At the MACE-MPA-0 (machine-learned potential) level, AlO₆Sc₂Y in R3, #146 shows a c44 of 77.44 GPa, a ν_VRH of 0.301, a longitudinal sound velocity vl (polycrystalline) of 8.003 km s⁻¹, a polycrystalline shear wave velocity of 4.269 km s⁻¹ and a Debye temperature ΘD from the average sound velocity of 623.4 K.